monoclinic zirconium(IV) oxide (P2<sub>1</sub>/c), zinc-for-zirconium substitution (Zn<sub>Zr</sub>), charge -1, spin 1/2, about C1 symmetry, nucleus: Zr with 7 O at 2.08 to 2.20 Å, 2.08 Å from the atom with the most spin | PBEsol on HSE06 geometries (remark: this charge is never the stable one; the isotropic part is numerically unsure by about 3 MHz; the isotropic part lacks core polarization) | ⁹¹Zr Fermi contact term A<sub>iso</sub>: 10.4 MHz